Simulation summary

crystal; symmetry; system; functional; result
InAsS2; R-3m; -; MACE-MPA-0 (machine-learned potential); "C44 8.60 GPa; VRH Poisson's ratio 0.354; longitudinal acoustic velocity (polycrystalline average) 4.608 km s⁻¹; polycrystalline shear wave velocity 2.190 km s⁻¹; θD^el 253.9 K"
Ga2Al2P3Sb; R3m; -; PET-MAD-S 1.6 (machine-learned potential); "C44 36.07 GPa; VRH Poisson's ratio 0.261; empirical-model Hv 5.974 GPa; longitudinal acoustic velocity (polycrystalline average) 5.686 km s⁻¹; polycrystalline shear wave velocity 3.235 km s⁻¹; θD^el 379.8 K"
Nb3Cr2; I4/mmm, no. 139; -; SevenNet-l3i5 (machine-learned potential); "C44 7.06 GPa; VRH Poisson's ratio 0.452"
Ba2Pd6GeAs; R-3m; -; PET-OMat-S (machine-learned potential); "C44 19.41 GPa; VRH Poisson's ratio 0.376; longitudinal acoustic velocity (polycrystalline average) 3.739 km s⁻¹; polycrystalline shear wave velocity 1.668 km s⁻¹; θD^el 198.7 K"
Ba7Bi3O2; I4/mmm, no. 139; -; SevenNet-l3i5 (machine-learned potential); "C44 8.82 GPa; VRH Poisson's ratio 0.330; longitudinal acoustic velocity (polycrystalline average) 2.424 km s⁻¹; polycrystalline shear wave velocity 1.220 km s⁻¹; θD^el 121.7 K"
Hf5Ga4; P63/mcm, no. 193; -; MACE-MPA-0 (machine-learned potential); "C44 51.37 GPa; VRH Poisson's ratio 0.277; longitudinal acoustic velocity (polycrystalline average) 4.043 km s⁻¹; polycrystalline shear wave velocity 2.246 km s⁻¹; θD^el 280.3 K"
Ti5Ru3; Im-3m; -; r2SCAN; "C44 75.63 GPa; largest local magnetic moment (spin contribution) 1.272 μB; VRH Poisson's ratio 0.299; longitudinal acoustic velocity (polycrystalline average) 6.401 km s⁻¹; polycrystalline shear wave velocity 3.424 km s⁻¹; θD^el 461.9 K"
LiPtPd2; P4/mmm, no. 123; on the lattice of MgPtPd2; PET-OMat-S (machine-learned potential); "C44 55.67 GPa; VRH Poisson's ratio 0.356; longitudinal acoustic velocity (polycrystalline average) 3.535 km s⁻¹; polycrystalline shear wave velocity 1.673 km s⁻¹; θD^el 224.5 K"
HgSbP; R3m; -; PBEsol; "C44 4.36 GPa; VRH Poisson's ratio 0.361; longitudinal acoustic velocity (polycrystalline average) 2.167 km s⁻¹; polycrystalline shear wave velocity 1.010 km s⁻¹; θD^el 116.2 K"
AgCuZnSiTe4; I-4; -; PBEsol; "C44 28.79 GPa; VRH Poisson's ratio 0.326; longitudinal acoustic velocity (polycrystalline average) 3.726 km s⁻¹; polycrystalline shear wave velocity 1.893 km s⁻¹; θD^el 209.2 K"
Pt2Mg3; P-3m1, no. 164; -; PET-OMat-S (machine-learned potential); "C44 35.25 GPa; VRH Poisson's ratio 0.313; longitudinal acoustic velocity (polycrystalline average) 4.042 km s⁻¹; polycrystalline shear wave velocity 2.109 km s⁻¹; θD^el 264.1 K"
Ba3SrNi2P2O12; P-4m2, no. 115; -; CHGNet 0.3.0 (machine-learned potential); "C44 83.39 GPa; VRH Poisson's ratio 0.326; longitudinal acoustic velocity (polycrystalline average) 6.265 km s⁻¹; polycrystalline shear wave velocity 3.182 km s⁻¹; θD^el 463.8 K"